Computed values

intermetallic TiMn₃Co₄ in No. 229 by r²SCAN → plasma energy 4.18 eV, rms band velocity at the Fermi level 4.05 ×10⁵ m/s, figure of merit ρ_0λ 12.5 ×10⁻¹⁶ Ω m², transport spin polarization P_t 78 %
calcium magnesium rhodium phosphide (Ca₂MgRh₄P₃) in No. 115 by r²SCAN → Ca-site V_zz 1.65 ×10²¹ V/m², Ca quadrupolar asymmetry parameter η_Q 0.15, size of the Ca NMR quadrupolar coupling C_Q 1.63 MHz, highest nuclear quadrupole resonance frequency of calcium 0.348 MHz, Mg-site V_zz -0.21 ×10²¹ V/m², Mg quadrupolar asymmetry parameter η_Q 0.00